At the r2SCAN level, a Zn atom (bonded to 4 O; 3.56 Å from the defect) at an O vacancy (charge +2; the missing O was bonded to 1 In and 3 Zn; nearest metals Zn at 2.0 Å, Zn at 2.0 Å, Zn at 2.3 Å, In at 2.4 Å and In at 3.3 Å) in amorphous mixed oxide of indium, gallium and zinc in the atomic proportions 1:1:2 (remark: not checked against measurements; a learned potential made the glass; includes a lasting rearrangement of the glass; without the cell's charged background, about 0.2 eV higher per unit of positive charge; with the core hole its sign may differ) shows an initial-state contribution to the Zn 1s binding energy shift from the average over Zn atoms in the defect-free film of 0.06 eV and a ΔEB(Zn 1s, initial state) with respect to the same site in the defect-free cell of 0.37 eV.
At the HSE06 level, H interstitial defect in a low-density amorphous InGaZnO4 network (4.75 g cm⁻³) (mean over 3 sites with 1 Ga + 1 Zn around the site, Fermi level at the conduction band minimum, against ½H2) (remark: a learned potential made the glass; not checked against measurements) shows an E_f (q = -1, hydride only at q = -1) of 0.52 eV.
According to HSE06-D3(BJ)//r2SCAN+rVV10, the etch step (*Ge)GeBr3 → *GeBr + GeBr2(g) (GeBr2 leaving; once the site has reacted with 2 Br2) on (2×1) Ge(100) with one bromine atom chemisorbed on each atom of the surface dimers (1.28 nm² slab model) (remark: r2SCAN+rVV10 missed its lab check on desorption; includes the strain of a crowded layer; may include the relief of strain in an etched pit; other bonds change too) has an energy of reaction to form the isolated products of 0.07 eV and a desorption energy E_des of the volatile product of 0.55 eV.
According to HSE06-D3(BJ)//r2SCAN+rVV10, the reaction [C4H10N]H* + Ru(EtCp)2 → [C4H10N]Ru(EtCp)* + EtCpH (Ru(EtCp)2 = bis(ethylcyclopentadienyl)ruthenium) at a full inhibitor layer of butylamine (bound by BuNH2 → C4H11N*; 1.7 per nm²) on amorphous Si3N4 surface with 4.3 NH2 nm⁻² and 4.3 NH nm⁻² (slab cell with a surface area of 1.16 nm²) (remark: not checked against measurements; its edge-sharing tetrahedra may be unusually reactive; one patch of a glass that a learned potential made; other bonds change too; the slab has a lower form) has a reaction energy between isolated reactants and isolated products of 1.01 eV.
According to a mean-field microkinetic model on r2SCAN+rVV10//rev-vdW-DF2 (worse than guessing on published processes), thermal ALD of CoAl on Al/Co-terminated CoAl(110) using Co(CH2CHCH2)(CO)3, Al(CH3)3 and H2 in sequence (doses: 10 Pa for 2 s then 100 Pa for 10 s then 100 Pa for 10 s, with 5 s purges) (remark: this model missed its lab check; growth from the precursor alone may be false; the model has no sink for the precursor's carbon, so any that stays limits growth; the slab's lower magnetic state isn't used; no growth of CoAl, with solid Al2O3 favoured; that may be false, as this functional puts deposition too far uphill; not yet steady) has a net areal density of Al atoms added per cycle at 100 °C of 0.00 atoms/nm² and a net areal density of Co atoms added per cycle at 100 °C of 0.017 atoms/nm².
At the ωB97M-V//ωB97X-D3(BJ) level, the reaction MnCl3(g) + e⁻ → MnCl2(g) + Cl⁻(g) (remark: not checked against measurements) shows a thermochemical threshold at 0 K of -1.98 eV.
At the ωB97X-D3(BJ) level, gaseous PhOMe⁺ (doublet, cation of: anisole) shows a total Hirshfeld charge of the CH3 moiety of 0.28 e, an O Hirshfeld charge of -0.02 e, a partial charge (Hirshfeld) of the C not bound to any H of 0.17 e, a lowest CH Hirshfeld group charge of 0.08 e, a maximum Hirshfeld group charge q_max(CH) of 0.17 e and a spin population (Hirshfeld) of the CH3 moiety of 0.02.
According to HSE06, substitutional gold on the gallium site in GaN (ground-state configuration in each charge state) (remark: not checked against measurements) has a lowest eigenvalue of the elastic dipole tensor in charge state 0 (positive for lattice expansion) of 6.7 eV, a second-largest principal component of the elastic dipole tensor for charge state 0 (positive if the defect expands the lattice) of 7.3 eV and a highest principal component of the elastic dipole tensor, P_max (charge state 0, positive for expansion of the host) of 14.5 eV.